First-principles data

When Ga replacing Pt (Ga(Pt)) (next to 6 Cu and 6 Pt) in Cu3 Ir1 Pt2 [P3m1] (with 12.5% gallium) is calculated with PBE, the density of states within about 0.4 eV of the Fermi level is 0.758 states/eV per atom and the largest spin moment on one atom is 0.008 μB.
When Ca5 Sr1 [C2/m] is calculated with r2SCAN, the density of states within about 0.4 eV of the Fermi level is 1.100 states/eV per atom.
We ran PBE on Ag1 Fe1 [P4/mmm] and found that its density of states within about 0.4 eV of the Fermi level is 0.922 states/eV per atom, its spin polarisation near the Fermi level is -67.76 % and its largest spin moment on one atom is 2.833 μB.
We ran PBEsol on neutral Sn on the Ge site (Sn(Ge)) in C1 Ge1 Sn2 [P4̄m2] (32-atom supercell) and found that its density of states within about 0.4 eV of the Fermi level is 0.231 states/eV per atom.
When As replacing Si (As(Si)) in Si1 Ti1 [Cmmm] (doped at 1 in 16, biaxially strained by +0.8% in the (010) plane) is calculated with PBE, the density of states within about 0.4 eV of the Fermi level is 0.605 states/eV per atom.
When Mo1 Si4 Ti1 [F222] is calculated with optB88-vdW, the density of states within about 0.4 eV of the Fermi level is 0.377 states/eV per atom.
When a neutral missing Si atom (V(Si)) (next to 2 Pt, 2 Si, 2 Ti and 3 Zr) in Pt1 Si4 Ti1 Zr2 [Pm] (32-atom supercell) is calculated with r2SCAN (remark: doubtful: the average over energy may be far from the value at the Fermi level itself, and can even change the other way), the density of states within about 0.4 eV of the Fermi level is 0.505 states/eV per atom.
When Ge2 Si6 Ti2 V1 Zr1 [C222] is calculated with PBE, the density of states within about 0.4 eV of the Fermi level is 0.347 states/eV per atom.
When B4N3P [Cm] is calculated with PBE, the density of states within about 0.4 eV of the Fermi level is 0.155 states/eV per atom.
We ran PBEsol on a freestanding sheet of Al3 In2 S3 Sc1 Te6 and found that its density of states within about 0.4 eV of the Fermi level is 0.282 states/eV per atom.
When a neutral S-on-Ta antisite in a sheet of TaS2 (36-atom cell) is calculated with PBEsol, the density of states within about 0.4 eV of the Fermi level is 0.391 states/eV per atom.
When Se substituting for N (site 2 of 4) in NbMoN2 [P3m1] (6.25% Se) is calculated with PBEsol, the density of states within about 0.4 eV of the Fermi level is 0.352 states/eV per atom.
We ran PBE+D3 on Ge replacing Si (Ge(Si)) in Hg1 N2 Si1 [R3m] (1 of 7 replaced) (remark: doubtful: the average over energy may be far from the value at the Fermi level itself, and can even change the other way) and found that its density of states within about 0.4 eV of the Fermi level is 0.111 states/eV per atom.
When Ga replacing Cd (Ga(Cd)) in Cd1 Mg2 Se4 Sn1 [P4/mmm] (1 of 4 replaced) is calculated with LDA, the density of states within about 0.4 eV of the Fermi level is 0.116 states/eV per atom.
We ran LDA on neutral Ge on the Si site (Ge(Si)) (next to 4 Ge) in C1 Ge2 Si3 [P3m1] (24-atom supercell) and found that its density of states within about 0.4 eV of the Fermi level is 0.145 states/eV per atom.
We ran PBEsol on a neutral missing W atom (V(W)) in O2 W1 [Cmcm] (24-atom supercell) and found that its density of states within about 0.4 eV of the Fermi level is 0.828 states/eV per atom.
When S replacing C (S(C)) (next to 1 Hf, 2 Nb and 3 Ta) in C5 Hf2 Nb1 Ta2 [C2/m] (1 of 15 replaced) is calculated with PBEsol, the density of states within about 0.4 eV of the Fermi level is 0.279 states/eV per atom.
When a neutral missing Ba atom (V(Ba)) in ordered Ba₀.₇₅Sr₀.₂₅ [P6₃/mmc] (24-atom supercell) is calculated with PBEsol, the density of states within about 0.4 eV of the Fermi level is 1.688 states/eV per atom.
When Nb1 Te6 V2 [C2/m] is calculated with revPBE, the density of states within about 0.4 eV of the Fermi level is 0.527 states/eV per atom.
When Pb substituting for Sn in β-Sn [I41/amd] (6.25% Pb) is calculated with PBEsol, the density of states within about 0.4 eV of the Fermi level is 0.497 states/eV per atom.
We ran WC on Hf1 Si4 Ti2 Zr1 [Pm] and found that its density of states within about 0.4 eV of the Fermi level is 0.359 states/eV per atom.
We ran PBEsol on V6SnSb [Pm-3] (remark: doubtful) and found that its density of states within about 0.4 eV of the Fermi level is 0.970 states/eV per atom.
We ran revTPSS on C40 TaSi2 [P6222] and found that its density of states within about 0.4 eV of the Fermi level is 0.302 states/eV per atom.
When beta-Nb₂N is calculated with TPSS, the density of states within about 0.4 eV of the Fermi level is 0.406 states/eV per atom.
When C1 Nb1 Ta1 [P3m1] is calculated with SCAN, the density of states within about 0.4 eV of the Fermi level is 0.307 states/eV per atom.
We ran AM05 on Sb replacing Sn (Sb(Sn)) (next to 2 Ge and 2 Sn) in ordered Sn₀.₃Ge₀.₇ [Cm] (with 11.1% antimony) and found that its density of states within about 0.4 eV of the Fermi level is 0.126 states/eV per atom.
When Mo replacing Zr (Mo(Zr)) in C15 ZrZn₂ [Fd3̄m] (1 of 8 replaced) is calculated with PBEsol (remark: doubtful), the density of states within about 0.4 eV of the Fermi level is 0.839 states/eV per atom.
When a neutral Pt vacancy (site 1 of 4) in Pt4GeSi3 [Pm] (32-atom cell) is calculated with r2SCAN+D3(BJ), the density of states within about 0.4 eV of the Fermi level is 0.252 states/eV per atom.
We ran PBEsol on Mg replacing In (Mg(In)) in C1 In1 Zr2 [P6₃/mmc] (doped with 25% magnesium, biaxially strained by -3% in the ordered crystal's own (0001) plane) and found that its density of states within about 0.4 eV of the Fermi level is 0.492 states/eV per atom.
When a neutral missing Ni atom (V(Ni)) in tetragonal BaNi₂P₄ (28-atom supercell) is calculated with PBEsol, the density of states within about 0.4 eV of the Fermi level is 0.369 states/eV per atom.
When Y replacing Zr (Y(Zr)) in tetragonal ZrAl₃ (with 25% yttrium) is calculated with TPSS, the density of states within about 0.4 eV of the Fermi level is 0.288 states/eV per atom.
We ran r2SCAN on In replacing Al (In(Al)) (next to 12 Al) in Al3 Cu1 [P4/mmm] (1 of 24 replaced) and found that its density of states within about 0.4 eV of the Fermi level is 0.323 states/eV per atom.